DFT results

According to HSE12s+SOC, YSc5N6 (P-3m1) has a calculated E$_{g}$^dir of 2.000 eV.
At the mTASK level, SnSSe (I212121) shows a calculated E$_{g}$^dir of 3.001 eV.
According to CAM-B3LYP, Rb$_{2}$CdF$_{2}$I$_{2}$ (I4/mmm) (under biaxial strain of -1.5% in the (001) plane, other dimensions fixed) has a calculated E$_{g}$^dir of 6.409 eV.
At the DD-r²SCANH level, Be$_{2}$ZnSe$_{3}$ (Cc) (biaxially strained by +2.4% in the (001) plane) shows a calculated E$_{g}$^dir of 4.239 eV.
According to DFT-PBEsol, Ag$_{2}$CdSe$_{4}$ (I4$_{1}$/a) (under an applied pressure of 8 GPa) (remark: doubtful: the gap is so narrow that the bands may be crossed or inverted) has a calculated E$_{g}$^dir of 0.302 eV.
At the r²SCAN+rVV10 level, Zn$_{5}$S$_{2}$SeTe$_{2}$ (Cm) (under biaxial strain of +2% in the (001) plane, other dimensions fixed) shows a calculated E$_{g}$^dir of 1.447 eV.
At the revTPSS level, Sr$_{2}$BeN$_{2}$ (I4/mmm) shows a calculated E$_{g}$^dir of 0.831 eV.
According to PBE0, CsCuCdS$_{2}$ (Cmme) (in the CsCuCdSe$_{2}$ lattice) has a calculated E$_{g}$^dir of 3.836 eV.
According to hybrid DFT (HSE06), BaInAs (P3m1) has a calculated E$_{g}$^dir of 0.953 eV and a direction-averaged hole mass m$_{h}$ (harmonic mean) of 0.281 m₀.
At the hybrid DFT (HSE06) level, LuTaO$_{4}$ (Cmc2$_{1}$) (in the LaTaO$_{4}$ lattice) shows a calculated E$_{g}$^dir of 5.372 eV.
At the GW (G0W0 from r²SCAN) level, Ti$_{2}$CN$_{4}$ (P$\bar{3}$m1) shows a calculated E$_{g}$^dir of 2.369 eV.
According to DFT (LDA), LaYO$_{3}$ (R$\bar{3}$) has a calculated E$_{g}$^dir of 4.217 eV.
At the optB88-vdW level, Ga$_{2}$AlN$_{2}$P (Imm2) (biaxially strained by +1.6% in the (001) plane) shows a calculated E$_{g}$^dir of 0.447 eV.
At the HISS level, Rb2SnCl2Br4 (C2/m) shows a calculated E$_{g}$^dir of 3.179 eV.
At the DD-r²SCANH level, HgF$_{2}$ (P3m1) shows a calculated E$_{g}$^dir of 3.779 eV.
At the hybrid DFT (HSE06) level, MgSe (P42/mnm) shows a calculated E$_{g}$^dir of 3.634 eV. Measurements on MgSe (zinc blende, F-43m) find a band gap of 4.05 eV (300 K).
At the hybrid DFT (HSE06) level, KY$_{2}$NbO$_{6}$ (R3) shows a calculated E$_{g}$^dir of 5.399 eV.
According to evGW0@r²SCAN, Au$_{2}$ZnSiTe$_{4}$ (I$\bar{4}$) has a calculated E$_{g}$^dir of 0.496 eV.
According to hybrid DFT (HSE06), Mg3ZnSTe3 (R3m) has a calculated E$_{g}$^dir of 2.469 eV.
According to HSE12s, NaLiTe (F$\bar{4}$3m) has a calculated E$_{g}$^dir of 3.302 eV.
At the r²SCAN+D3(BJ) level, Na2YInO4 (P2/m) (on the lattice of Na2YBiO4) shows a calculated E$_{g}$^dir of 2.772 eV.
According to hybrid DFT (HSE06), ordered Sn$_{0.75}$Ge$_{0.25}$O$_{2}$ (P$\bar{4}$m2) (under an applied pressure of 2.5 GPa) has a calculated E$_{g}$^dir of 3.705 eV.
At the evGW@r²SCAN level, ordered AlSe$_{0.5}$S$_{0.5}$ (P2/m) shows a calculated E$_{g}$^dir of 3.113 eV.
At the hybrid DFT (HSE06) level, Au2CdSiS4 (Pmn21) shows a calculated E$_{g}$^dir of 2.691 eV.
According to WC, Li2TlAsI6 (R-3) (+1% uniaxial strain along [0001]) has a calculated E$_{g}$^dir of 1.930 eV.
At the DD-PBE0+SOC level, SnPtS$_{2}$Se$_{2}$ (Imm2) shows a calculated E$_{g}$^dir of 1.295 eV.
At the DFT (r2SCAN) level, Zn$_{2}$TiSnO$_{6}$ (R3) (in the Zn$_{2}$TiGeO$_{6}$ lattice) shows a calculated E$_{g}$^dir of 3.550 eV.
At the ωB97X level, ordered GaAs$_{0.25}$Sb$_{0.75}$ (Pmm2) shows a calculated E$_{g}$^dir of 4.604 eV. When GaAs0.25Sb0.75 (alloy, F-43m) is measured, the band gap is 0.68 eV (polycrystal, 300 K, optical).
According to GW (G0W0 from PBEsol), CsZnTlF$_{4}$ (I4mm) has a calculated E$_{g}$^dir of 6.842 eV.
According to PBE0, Na$_{2}$AgCl$_{3}$ (Immm) (under biaxial strain of +2% in the (001) plane, other dimensions fixed) has a calculated E$_{g}$^dir of 5.142 eV, an energy difference ΔE with respect to the unstrained lattice of 3.587 meV atom⁻¹ and a mean biaxial stress (tension positive) of 1.228 GPa.
At the HSEsol level, CdZn$_{7}$Se$_{2}$Te$_{6}$ (Pmm2) (biaxially strained by -0.8% in the (010) plane) shows a calculated E$_{g}$^dir of 1.769 eV.
According to hybrid DFT (HSE06), Ti3N4 (R-3m) has a calculated E$_{g}$^dir of 0.551 eV.